Calculated properties

hydroxylated α-quartz SiO₂(0001) with 9.7 geminal silanols per nm², etch step (*O)2SiF2 + HF(g) → (*O)SiF3 + *OH (HF breaking the Si-O back bond), 1.44 nm² slab cell / r²SCAN+rVV10 (remark: this method missed its lab check on barriers; a higher saddle may lie on the way) / reaction barrier with respect to the adsorbed reactant: 1.48 eV / energy of the TS referenced to the separated reactants: 0.78 eV / Eb,rev: 0.97 eV